optB88-vdW on rev-vdW-DF2 geometries run on bare β-Ga2O3(010), ordered monolayer of the thiol C18H38S (R-SH → RS* + H*, R = octadecyl, H* on a surface anion) (remark: this kind of calculation missed its lab check; at one density or more, includes a rearrangement of the surface) finished: surface density that minimises the energy per adsorbed molecule (1.46, 2.91 and 4.37 compared) = 1.46 molecules/nm²
rev-vdW-DF2 run on unfunctionalized MgO(100), ordered monolayer of the amine C4H11N (R-NH2 → RNH2*, R = butyl) (remark: this kind of calculation missed its lab check) finished: surface density that minimises the energy per adsorbed molecule (3.25, 3.79 and 4.55 compared) = 3.25 molecules/nm²
r²SCAN+rVV10 on rev-vdW-DF2 geometries run on bare Ni(111) substrate, ordered monolayer of the phosphonic acid C12H11O3P (R-PO(OH)2 → RPO3H* + ½ H2, R = biphenyl-4-yl) (remark: this kind of calculation missed its lab check) finished: surface density that minimises the energy per adsorbed molecule (3.21, 3.85 and 4.81 compared) = 3.85 molecules/nm²
BEEF-vdW on rev-vdW-DF2 geometries run on unfunctionalized RuO2(110), ordered monolayer of the alcohol C12H26O (R-OH → RO* + H*, R = dodecyl, H* on a surface anion) (remark: this kind of calculation missed its lab check; r2SCAN+rVV10's magnetism here may be an artefact; at one density or more, protons moved, so the layer isn't quite the equation's product; at one density or more, without spin, though the layer may be magnetic) finished: surface density that minimises the energy per adsorbed molecule (2.55, 3.4 and 5.1 compared) = 2.55 molecules/nm²
rev-vdW-DF2 run on unfunctionalized NiAl(110), ordered monolayer of the thiol C6H6S (R-SH → RS* + ½ H2, R = phenyl) (remark: this kind of calculation missed its lab check) finished: most favorable packing density by energy per molecule (3.46 or 4.33) = 3.46 molecules/nm²
rev-vdW-DF2 run on unfunctionalized TiN(100), ordered monolayer of the thiol C6HF5S (R-SH → RS* + ½ H2, R = pentafluorophenyl) (remark: this kind of calculation missed its lab check) finished: surface density that minimises the energy per adsorbed molecule (2.8, 3.2 and 3.74 compared) = 2.80 molecules/nm²
optB88-vdW on rev-vdW-DF2 geometries run on bare monoclinic WO3(001), ordered monolayer of the carboxylic acid C8H8O2 (R-COOH → RCOO* + H*, R = benzyl, H* on a surface anion) (remark: this kind of calculation missed its lab check; at one density or more, protons moved, so the layer isn't quite the equation's product) finished: most favorable packing density by energy per molecule (1.84 or 3.69) = 3.69 molecules/nm²
optB88-vdW on rev-vdW-DF2 geometries run on bare Ta(110), ordered monolayer of the phosphonic acid C4H11O3P (R-PO(OH)2 → RPO3* + H2, R = butyl) (remark: this kind of calculation missed its lab check) finished: surface density that minimises the energy per adsorbed molecule (3.72, 4.35 and 5.21 compared) = 3.72 molecules/nm²
rev-vdW-DF2 run on unfunctionalized GaN(10-10), ordered monolayer of the alcohol C10H5F17O (R-OH → RO* + H*, R = 1H,1H,2H,2H-perfluorodecyl, H* on a surface anion) (remark: this kind of calculation missed its lab check) finished: surface density that minimises the energy per adsorbed molecule (2.03, 2.43 and 3.04 compared) = 2.03 molecules/nm²
rev-vdW-DF2 run on bare Ru(10-10) substrate, ordered monolayer of the carboxylic acid C13H26O2 (R-COOH → RCOO* + ½ H2, R = dodecyl) (remark: this kind of calculation missed its lab check) finished: most favorable packing density by energy per molecule (3.49 or 4.36) = 4.36 molecules/nm²
optB88-vdW on rev-vdW-DF2 geometries run on bare Cu(100) substrate, ordered monolayer of the carboxylic acid C7HF5O2 (R-COOH → RCOO* + ½ H2, R = pentafluorophenyl) (remark: this kind of calculation missed its lab check) finished: surface density that minimises the energy per adsorbed molecule (2.63, 3.16 and 3.94 compared) = 3.94 molecules/nm²
r²SCAN+rVV10 on rev-vdW-DF2 geometries run on bare tetragonal SrTiO3(001), TiO2-ended, ordered monolayer of the alcohol C4H10O (R-OH → RO* + H*, R = butyl, H* on a surface anion) (remark: this kind of calculation missed its lab check; at one density or more, protons moved, so the layer isn't quite the equation's product) finished: most favorable packing density by energy per molecule (3.3 or 4.95) = 3.30 molecules/nm²